According to rev-vdW-DF2, AuBiTe₂ (R-3m, #166) (on the lattice of InBiTe2) has a computed band gap of 0.0 eV. According to hybrid DFT (HSE06), GdRbS₂ (R-3m, #166) has a net magnetic moment of 1.8 μB/atom. According to r2SCAN+D3(BJ)-ATM+SOC, Ti4ZnInO2 (P-6m2) (-2.4% biaxial strain in the (10-10) plane) has a density of states within about 0.2 eV of the Fermi level of 0.625 states/eV per atom, an energy relative to the unstrained cell of 13.36 meV/atom and a mean in-plane stress, positive in tension of -6.872 GPa. According to r2SCAN+SOC, CaMgIn (I4/mmm, #139) has a density of states within about 0.2 eV of the Fermi level of 0.622 states/eV per atom. According to SCAN+rVV10, NaLi2AcP2 (P-3m1) (-4.5% biaxial strain in the (0001) plane, other dimensions held) has a computed smallest direct gap of 1.293 eV. At the hybrid DFT (HSE06) level, Li2AgBiBr6 (R3) (+2% biaxial strain in the (0001) plane) shows a computed band gap of 3.6 eV. At the PET-OMAD-S+D3(BJ) (machine-learned potential) level, LiMgZrAu (F-43m) shows a volume of 17 Å³/atom. At the DFT (r2SCAN) level, Au₂Al₂SSe₃ (C2, #5) shows a volume of 24 Å³/atom. According to MACE-MPA-0 (machine-learned potential), Ca₂LaNbO₆ (R3, #146) (+1% biaxial strain in the (0001) plane) has an energy relative to the unstrained cell of 2.015 meV/atom and a mean in-plane stress, positive in tension of 2.162 GPa. At the HSE06+BSE level, Rb3HCl2 (P-3m1) shows a binding energy of the lowest direct exciton of 1.352 eV, an energy of the lowest bright exciton of 3.458 eV and a refractive index at 589 nm with excitons of 1.775. At the BEEF-vdW level, Ba2AgAs (Fm-3m) shows a hole mass (harmonic mean over directions) of 0.291 m_e, a shear modulus (Hill average) of 19.35 GPa, a Young's modulus (Hill average) of 47.86 GPa, an elastic constant C11 of 64.47 GPa and an elastic constant C12 of 13.16 GPa. According to MACE-MPA-0 (machine-learned potential), NaLiBe₂Sb₂ (P-3m1, #164) has a volume of 20 Å³/atom. According to DFT-PBEsol, Nb3CuRh2 (C2/m) has a density of states within about 0.4 eV of the Fermi level of 0.869 states/eV per atom, a highest zone-centre vibration of the computed cell of 260.1 cm⁻¹ and an energy of mixing from NbRh and NbCu in the P2/m structure of -3.227 meV/atom. At the HSE06+BSE level, RbCaH₂F (P4/mmm, #123) shows a binding energy of the lowest direct exciton of 0.876 eV, an energy of the lowest bright exciton of 3.378 eV and a refractive index at 589 nm with excitons of 1.833. At the SevenNet-0 (machine-learned potential) level, ordered Ba₀.₂₅Sr₀.₇₅O (Pm-3m, #221) (-1% biaxial strain in the (001) plane) shows a volume of 19 Å³/atom. According to hybrid DFT (HSE06), Sc₂Mn₂Ni₃Ru (Fmmm, #69) has a volume of 15 Å³/atom. According to PET-MAD-S 1.6 (machine-learned potential), Sr₂WAlO₆ (Fm-3m, #225) has a shear modulus (Hill average) of 102.6 GPa, a Young's modulus (Hill average) of 259.3 GPa, an elastic constant C11 of 310.7 GPa, an elastic constant C12 of 119.7 GPa, an elastic constant C44 of 107.6 GPa and a highest zone-centre vibration of the computed cell of 835.3 cm⁻¹. According to RS-DDH, Ba₄PBiO (I4mm, #107) has a computed band gap of 1.2 eV. At the DFT (r2SCAN) level, VNb2W3 (P4/mmm) shows a density of states within about 0.2 eV of the Fermi level of 0.720 states/eV per atom. At the r2SCAN+rVV10 level, SnZnSe₂ (P6₃mc, #186) (on the lattice of SnZnS2) shows a density of states within about 0.2 eV of the Fermi level of 0.040 states/eV per atom. At the DFT (r2SCAN) level, InGaBAs₃ (Cm, #8) shows a mean electron effective mass of 0.26 m_e. According to SG4, In₄BAs₃Sb₂ (R3m, #160) has a density of states within about 0.2 eV of the Fermi level of 0.087 states/eV per atom. According to DFT (r2SCAN), BaPdSn (P6₃/mmc, #194) has a formation energy of -0.7 eV/atom. According to AM05, Ge₂Si₃C₃ (P3m1, #156) (+3% shear strain between [11-20] and [1-100]) has a computed band gap of 0.0 eV.